First-principles data

compound & case & functional & remark & result \\
\hline
bare Cu(111) slab & Co atom (in C4CoO4; bonded to 4 C, and to 3 Cu of the surface; one of 2 alike) of reacted Co2(CO)8 (split into 2 × C4CoO4 (on Cu)), coverage 1.14 × 10¹⁴ cm⁻² & r²SCAN ΔSCF on r²SCAN+rVV10 geometries & not checked against measurements; other products may be lower; less sure for a transition metal in a compound & E_B(Co 2p3/2) + Φ(adsorbate-free surface) − E_B(Co 2p3/2, Co bonded to 5 C and Co in Co₂(CO)₈ gas) -2.59 eV; initial-state component of the Co 2p3/2 binding-energy shift with respect to Co bonded to 5 C and another Co in the free Co₂(CO)₈ molecule (vacuum-referenced by adding the adsorbate-free surface's work function) -0.42 eV; screening contribution to the Co 2p3/2 binding energy shift with respect to Co bound to 5 C and Co in gaseous Co₂(CO)₈ (adsorbate-free surface work function added) -2.17 eV \\
amorphous In-Ga-Zn oxide (In:Ga:Zn = 2:3:1) & In atom (bonded to 6 O; 3.87 Å from the defect) at an O vacancy (charge +2; the missing O was bonded to 1 In and 2 Ga; nearest metals Ga at 1.9 Å, Ga at 2.3 Å, In at 2.5 Å, In at 3.0 Å and Ga at 3.2 Å) & LAK on r²SCAN geometries & such values missed their lab check, which had only other elements; a learned potential made the glass & ¹¹⁵In nuclear quadrupole coupling constant (C_Q) 58 MHz \\
amorphous In-Ga-Zn oxide (In:Ga:Zn = 4:1:1) & O atom (of a hydroxyl; neighbours In at 2.20 Å (which has 6 O), In at 2.21 Å (6 O), In at 2.38 Å (5 O); H at 0.967 Å; 0.97 Å from the defect) at interstitial H (charge +1; as a hydroxyl; nearest metals In at 2.6 Å, In at 2.7 Å, In at 2.7 Å, In at 3.0 Å and In at 3.1 Å), 1 eV broadening, energy scale calibrated to ZnO's measured peak & r²SCAN with a full core hole & such values missed their lab check; a learned potential made the glass & X-ray absorption onset E_onset at the O K edge (0.25 Mb criterion) 533.26 eV; absorption-weighted mean photon energy ⟨E⟩ at the O K edge from 528 to 548 eV 538.82 eV; O K-edge XANES peak energy (peak 1 of 2) 535.1 eV; position of the 2nd of 2 oxygen K-edge absorption peaks 537.9 eV \\
O vacancy near the interface in ZrO₂/SiO₂/Si(001) & depth 2.8 Å into a-ZrO₂ from the second SiO₂–ZrO₂ interface (interface 3), bonded to 4 Zr & HSE06 & one site in one model; this method missed its lab check & isotropic Zr-91 hyperfine coupling constant of the atom with the largest spin density, charge state +1 -69.6 MHz \\
bare molybdenum (110) substrate & band of the antisymmetric N-H stretch of NH2 bonded to Mo and N (one mode per cell) at the reacting site after the step N2H4 → NHNH2* + H* (N2H4 dissociates at a bond to H), cell covering 1.1 square nanometres & rev-vdW-DF2 & not checked against measurements; the product may have lower forms & infrared intensity per cell for polarization perpendicular to the surface 0.0 km/mol \\
hydroxylated (010) face of beta-Ga₂O₃ bearing 5.8 terminal and 5.8 bridging OH groups per square nanometer & C atom (in C8H26HfN4; bonded to 3 H and N; one of 8 alike) of reacted Hf(NMe2)4 (turned into C8H26HfN4 (with H2 from the slab, on O)), coverage 0.73 × 10¹⁴ cm⁻² & r²SCAN ΔSCF on r²SCAN+rVV10 geometries & its lab check passed, but had no case like this; other products may be lower & E_B(C 1s) (adsorbate-free surface E_vac = 0, calibrated to one experimental line) 290.82 eV \\
CHCCCHCCHO adsorbed on Ir(100) & - & rev-vdW-DF2 & this method missed its lab check & energy of formation from CH₄(g), H₂O(g) and H₂(g) 5.74 eV \\
amorphous Hf2Si2O5N2 & reaction Si-O + HBr → Si-Br + H-O of one molecule with one Si-O bond, at one 1.6 Å bond picked for a low transition state and for a low product, with the attacked Si bonded to 3 O and 1 N, and the leaving O to 1 Si and 1 Hf at an angle of 137° to the bond & PBE0-D3(BJ) on r²SCAN+rVV10 geometries & barely checked against measurements; a learned potential made the glass; other bonds change too; probably about 0.2 eV too low, to judge by coupled cluster on molecules; the search is unsure in glasses with a metal; the highest of 2 saddles; includes the molecule's move from another atom, where it may react more easily; the attacked bond doesn't fully break & energy barrier relative to the most stable pre-reaction complex at the bond 0.38 eV \\
cyclo[CH(SiI₂)CHCHCHCH]/Mo₅Si₃(110) adsorption system (Si-terminated surface) & - & rev-vdW-DF2 & this method missed its lab check; some starts fell apart, so it may be short-lived & E_f (vs. HI(g), SiH₄(g), CH₄(g), H₂(g)) 2.04 eV \\
Ge(100)-(2×1), with one H on each dimer atom & band of the skeletal bend at N bonded to two C and Hf (mixed with the skeletal bend at Hf bonded to Ge and three N; the higher in wavenumber of 2 such; one mode per cell) at the reacting site after the step Ge-H* + Hf(NEtMe)4 → Ge-Hf(NEtMe)3* + HNEtMe, 1.3 nm² cell & r²SCAN+rVV10 & not checked against measurements; the product may have lower forms & infrared intensity per cell for polarization perpendicular to the surface 1.0 km/mol \\
clean AlSb(110) surface & reaction H2S(g) → SH* + H* (dissociative adsorption; SH goes to the Al atom and H to the Sb atom) at two bonded surface atoms (bare Al and bare Sb), cell cross-section 1.61 nm² parallel to the surface & transition-state theory on RPBE//r²SCAN+rVV10 & r2SCAN+rVV10 missed its lab check on barriers & base-10 logarithm of the per-site rate (s⁻¹, per free site) of barrier crossing from the gas at 1 Torr and 400 °C 0.1; base-10 logarithm of the per-site rate (s⁻¹, per free site) of barrier crossing from the gas at 1 Torr and 550 °C 0.6; base-10 logarithm of the per-site rate (s⁻¹, per free site) of barrier crossing from the gas at 1 Torr and 700 °C 0.9; log10 k_ads→TS (k in s⁻¹) at 400 °C 8.0; log10 k_ads→TS (k in s⁻¹) at 550 °C 8.9; log10 k_ads→TS (k in s⁻¹) at 700 °C 9.6 \\
InP (space group F-43m) doped with B to 1.2×10²¹ cm⁻³ (6.25% substitution of In) & periodic dopant array, charge state q = 0, cell fixed to the undoped r2SCAN+rVV10 lattice, no SOC & HSE06 on r²SCAN geometries & not checked against measurements & impurity potential seen by electrons 0.81 eV from E_C at a crystal momentum transfer of 1.07 Å⁻¹ (rms matrix element × V_cell) 58 eV Å³ \\